compound & symmetry & theory & remark & formation energy [eV per atom] \\
\hline
CO$_2$Zr$_6$ & P$\bar{3}$1m, no. 162 & r2SCAN & - & -1.54 \\
BiInSSe$_2$ & P3m1, no. 156 & optB88-vdW & doubtful: it includes the strain energy of another functional's geometry & -0.53 \\